Simulation summary

Calculations on F interstitial at the PtSi/Si interface with PtSi(110) ∥ Si(111) (1.3×10¹⁴ per cm²) with HSE06 (remark: another sort of site lies lower; a nearly equal site gives another shift; an idealized interface; the same calculation in r2SCAN failed its lab check) yield an electron SBH of 0.59 eV and a SBH for holes of 0.56 eV.

With r2SCAN+rVV10, we obtain for tetragonal SrO2 (001) on cubic K2PtCl6 (100) an ideal work of separation (W_sep) of 0.21 J/m2, a shortest film–substrate distance of 2.93 Å and a dipole-induced potential shift at the interface of -0.02 eV.

With r2SCAN+rVV10, we obtain for Fd-3m SrPd2(111) on P4mm PbTiO3(100) a shortest film–substrate distance of 2.14 Å and a dipole-induced potential shift at the interface of -0.67 eV.

With r2SCAN+rVV10, we obtain for α-Ta (110) on cubic TaC (100) an ideal work of separation (W_sep) of 4.42 J/m2, a shortest film–substrate distance of 2.18 Å and a contact potential difference V_CPD of 1.36 eV.

With r²SCAN, we obtain for the crystalline IrV–amorphous ZrO2 interface, with 7 O/nm² at the interface (remark: a learned potential made the glass) a Φ_m,vac (separated metal slab) of 5.935 eV and an unrelaxed work of adhesion of 3.252 J/m2.

With r2SCAN with HSE06 band edges, we obtain for the ZrSi2/InP (100) interface (remark: this method failed a lab check: a barrier's change between two contacts on one III–V crystal; this method failed a lab check: a barrier's change between two nitrides or other such compounds on Si or Ge) an n-type Schottky barrier height of 0.29 eV and a p-type Schottky barrier height of 1.04 eV.

Calculations on the largely disordered PbPt–amorphous HfO2 interface, with 2 O/nm² at the interface with r²SCAN (remark: a learned potential made the glass) yield a Φ_m,vac (separated metal slab) of 4.719 eV and an unrelaxed work of adhesion of 1.839 J/m2.

With r2SCAN+rVV10, we obtain for β-MoTe2 (001) on FeB-type ZrGe (001) an ideal work of separation (W_sep) of 0.88 J/m2, a shortest film–substrate distance of 2.91 Å and a contact potential difference V_CPD of 0.79 eV.